DFT results

- clean (001) surface of monoclinic HfO2, ordered monolayer of the amine C10H6F17N (R-NH2 → RNH2*, R = 1H,1H,2H,2H-perfluorodecyl), molecular coverage 2.53 nm⁻², 2 per periodic cell: BEEF-vdW on rev-vdW-DF2 geometries (remark: this kind of calculation missed its lab check; such changes were mostly too negative; includes a rearrangement of the surface) Φ_coated − Φ_uncoated (step in E_vac at zero band bending) -0.74 eV
- bare Cu(111), ordered monolayer of the phosphonic acid C11H25O3P (R-PO(OH)2 → RPO3H* + ½ H2, R = undecyl), 3.64 molecules per nm², 1 per cell: BEEF-vdW on rev-vdW-DF2 geometries (remark: this kind of calculation missed its lab check; such changes were mostly too negative) work function shift ΔΦ on coating -0.86 eV
- bare W(110) surface, ordered monolayer of the phosphonic acid C18H39O3P (R-PO(OH)2 → RPO3* + H2, R = octadecyl), molecular coverage 3.54 nm⁻², 1 per periodic cell: optB88-vdW on rev-vdW-DF2 geometries (remark: this kind of calculation missed its lab check; such changes were mostly too negative; noisy by about 0.05 eV) work function shift ΔΦ on coating -1.54 eV
- adsorbate-free α-Al2O3(0001), ordered monolayer of the thiol C11H25NS (R-SH → RS* + H*, R = 11-aminoundecyl, H* on a surface anion), molecular coverage 5.11 nm⁻², 1 per periodic cell: rev-vdW-DF2 (remark: this kind of calculation missed its lab check; such changes were mostly too negative) Φ_coated − Φ_uncoated (step in E_vac at zero band bending) 0.14 eV
- bare Mo(110), ordered monolayer of the thiol C6H5F9S (R-SH → RS* + ½ H2, R = 1H,1H,2H,2H-perfluorohexyl), 2.38 molecules per nm², 1 per cell: r²SCAN+rVV10 on rev-vdW-DF2 geometries (remark: this kind of calculation missed its lab check; such changes were mostly too negative) work function shift ΔΦ on coating -0.86 eV